Calculations on the (110) facet of tetragonal Al$_{2}$ZnSc$_{3}$ in No. 123 (t$_{film}$ = 4.6 Å) with r²SCAN+rVV10 (remark: doubtful: the cells may differ in a second way, such as a distortion that only some of them made, so their differences needn't come from the stated change) yield a surface energy of 1.50 J/m2.

Calculations on the (100) facet of tetragonal MoTa$_{3}$ in No. 139 (t$_{film}$ = 9.2 Å) with HSE06 (remark: doubtful: it includes the strain energy of another functional's geometry) yield a surface energy of 2.69 J/m2.